Computed values

Zn4Te3S (Cm) | PET-OMat-S+D3(BJ) (machine-learned potential) | modulus of rigidity (Hill average) 23.07 GPa | modulus of elasticity (Hill average) 60.41 GPa | ν<sub>VRH</sub> 0.309 | polycrystalline P-wave velocity 3.928 km/s | isotropic aggregate V<sub>S</sub> 2.063 km/s | θ<sub>D</sub> from elastic constants 232.2 K
wurtzite BeO (P63mc) | AM05 | conduction-band effective mass 0.60 mₑ
monoclinic ZnMgSe<sub>2</sub> (No. 8), (100) biaxial strain, ε = +1.6% | r²SCAN | volume 24.9 Å3/atom
TiNbO4 (Cmmm), -1.5% uniaxial strain along [100] | r²SCAN | density of states N(E) averaged over approximately E<sub>F</sub> ± 0.2 eV 0.575 states/eV per atom | strain energy per atom 3.667 meV/atom | uniaxial stress σ (positive in tension) -7.089 GPa
LaAlO3 (I4/mcm) | GGA-PBEsol | static relative permittivity 26.7 [measured: LaAlO3 (rhombohedral perovskite, R-3c): static permittivity 23 (298 K)]
orthorhombic Al<sub>6</sub>Fe<sub>6</sub>Sc (No. 71) | GGA-PBE | volume 13.7 Å3/atom
orthorhombic InZn<sub>8</sub>Y<sub>2</sub>Na (No. 25), ε_[001] = -0.8%, uniaxial | GGA-PBE | volume 19.4 Å3/atom
rhombohedral Ni<sub>3</sub>PtSi<sub>4</sub> (No. 146), (0001) biaxial strain, ε = -3% | GGA-PBE | volume 12.2 Å3/atom